Simulation summary

Formula & Space group & System & Theory & Remark & Result \\
\hline
Cu$_{2}$InGaTe$_{4}$ & No. 82 & Pb$_{Ga}$, 1 of 4 replaced & r2SCAN & - & calculated gap between the highest occupied and lowest unoccupied levels 0.000 eV \\
GaCl$_{2}$ (001) & No. 52 & 14.2 Å thin film & PBE & doubtful: it includes the strain energy of another functional's geometry & E$_{surf}$ 0.02 J/m^2 \\
LiSbTi$_{2}$S$_{6}$ & No. 146 & S$_{i}^{×}$, 30-atom simulation cell, with respect to the elemental phases & PBE & - & E$_{form}$ 0.93 eV \\
BaSrCoNiO$_{5}$ & No. 47 & - & PBE & - & net spin moment 0.48 Bohr magnetons per atom \\